First-principles data

r2SCAN run on PuO(CO3) (P6_3/mmc, No. 194) finished: mean electron effective mass = 11.00 electron masses
r2SCAN run on NbV2Se4 (C2/m, No. 12) finished: mean electron effective mass = 1.70 electron masses
r2SCAN run on Ca7IrN6 (Ibam, No. 72) finished: mean electron effective mass = 4.40 electron masses
r2SCAN+rVV10 run on KTlPb2Cl8 (P2/m, No. 10) finished: mean electron effective mass = 1.30 electron masses